DFT results

BaTaNO2 (Imma) by PBEsol -> hole mass (harmonic mean over directions) 0.249 m_e, median energy of the optical transitions 4.165 eV
TiPdNiAu, (100) film, about 8 Å thick, with Cd for the outermost Au by r2SCAN -> computed band gap 0.00 eV
In5P3Sb2 (C2), (100) surface, 14.5 Å film by HISS+SOC (remark: doubtful: it includes the strain energy of another functional's geometry) -> surface energy 0.88 J/m2
Ru2Ba3NaO9 (#164), substitutional Sr on the Ba site (site 1 of 2), 1 in every 6 substituted by r2SCAN -> lattice constant a 5.710 Å, lattice constant c 7.103 Å, mean distance from the doped site to its 12 nearest neighbours 2.820 Å, change in volume per atom -1.119 %
K2NiF4-type calcium orthosilicate by HISS -> computed band gap 7.07 eV
ZnNi2V (#123), (110) facet, slab thickness = 9.0 Å by HSE06 -> density of states within about 0.2 eV of the Fermi level 0.472 states/eV per atom
Hf3Te (#1), substitutional P on the Te site, 1 in every 8 substituted by r2SCAN -> lattice constant a 5.546 Å, lattice constant b 8.367 Å, lattice constant c 8.380 Å, mean distance from the doped site to its 9 nearest neighbours 2.771 Å, change in volume per atom -1.628 %
K5H4F (#71) by r2SCAN -> energy of formation -0.81 eV/atom
Ti3Ta5C8 (#21), neutral Ti-site vacancy (site 2 of 2), simulation box of 32 atoms by r2SCAN+SOC -> density of states within about 0.4 eV of the Fermi level 0.238 states/eV per atom
Ni4Fe3Mn3 (#123) by PBEsol (remark: doubtful; without LO-TO splitting) -> top optical phonon 290 cm-1
Na2FrAsS4 (#121), (100) facet, slab thickness = 10.8 Å by r2SCAN -> electron affinity 3.26 eV
In6N4PAs (#156), neutral As-on-In antisite (site 5 of 6), 36-atom supercell, referenced to the pure elements by PBEsol -> defect formation energy 2.06 eV